Simulation summary

Task: estimate the r2SCAN result for a CoSi gate on amorphous ZrO2 (remark: a learned potential made the glass; this method failed a lab check: effective work function on HfO₂).
Answer: effective metal work function 4.11 eV

Q: What does r2SCAN give for a Cu3Hf gate on amorphous ZrO2 (remark: a learned potential made the glass; this method failed a lab check: effective work function on HfO₂)?
A: The effective metal work function is 3.86 eV.

Q: What does r2SCAN give for an Ag3Pt gate on amorphous HfO2 (remark: a learned potential made the glass; this method failed a lab check: effective work function on HfO₂)?
A: The effective metal work function is 4.33 eV.

Q: What does r2SCAN give for an AgSi3 gate on amorphous HfO2 (remark: a learned potential made the glass; this method failed a lab check: effective work function on HfO₂)?
A: The effective metal work function is 3.61 eV.

Q: What does r2SCAN give for a LaTi gate on amorphous ZrO2 (remark: a learned potential made the glass; this method failed a lab check: effective work function on HfO₂)?
A: The effective metal work function is 3.59 eV.

Q: What does r2SCAN give for a PtSc gate on amorphous Al2O3 (remark: a learned potential made the glass; this method failed a lab check: effective work function on HfO₂)?
A: The effective metal work function is 3.70 eV.

Q: What does r2SCAN give for a Hf3Bi gate on amorphous Al2O3 (remark: a learned potential made the glass; this method failed a lab check: effective work function on HfO₂)?
A: The effective metal work function is 3.79 eV.

Task: estimate the r2SCAN result for a Mg3Nb gate on amorphous HfO2 (remark: a learned potential made the glass; this method failed a lab check: effective work function on HfO₂).
Answer: effective metal work function 3.29 eV

Q: What does r2SCAN give for a Sr3Au gate on amorphous HfO2 (remark: a learned potential made the glass; this method failed a lab check: effective work function on HfO₂)?
A: The effective metal work function is 3.26 eV.

Q: What does r2SCAN give for a Ga3Be gate on amorphous ZrO2 (remark: a learned potential made the glass; this method failed a lab check: effective work function on HfO₂)?
A: The effective metal work function is 3.92 eV.

Task: estimate the r2SCAN result for a Sn gate on amorphous Al2O3 (remark: a learned potential made the glass; this method failed a lab check: effective work function on HfO₂).
Answer: effective metal work function 4.24 eV

Task: estimate the r2SCAN result for NiRe on amorphous Al2O3 (remark: a learned potential made the glass; this method failed a lab check: effective work function on HfO₂).
Answer: effective metal work function 4.31 eV